DFT results

hexagonal Sr2CuAsTe (P63/mmc, hexagonal) by r2SCAN+rVV10 => formation energy per atom -1.34 eV per atom
tetragonal thorium iron phosphide ThFe4P2 (P42/mnm, tetragonal) by DFT-r2SCAN => atomic volume 14.5 Å^3/atom
orthorhombic titanium germanide Ti5Ge4(021) surface (Pnma, orthorhombic) by DFT-PBEsol => surface energy per unit area 1.99 J m⁻²
triclinic Si39C41 (P1, triclinic) by DFT-r2SCAN => formation energy per atom -0.25 eV per atom
monoclinic Ag2InGaSe2S2(11-1) surface (C2, monoclinic) by r2SCAN+rVV10 (remark: from the mean of two faces 0.3 eV apart) => semilocal IP 5.82 eV, E_vac − E_CBM (semilocal DFT) 4.89 eV
orthorhombic aluminum iridium chloride AlIrCl6 (Fdd2, orthorhombic) by DFT-HSE06 => calculated min. direct gap 3.84 eV, bandgap calculated with spin–orbit coupling (SOC) 3.74 eV
Sc7Pd39AlSn8Si (Imm2) by DFT-r2SCAN => formation energy per atom -0.69 eV per atom
hexagonal ordered Cd0.0625Zn0.9375(0001) surface (P-6m2, hexagonal) by RPBE (remark: relaxed again to a c axis 8% longer than its try's) => Ead of H using RPBE 0.73 eV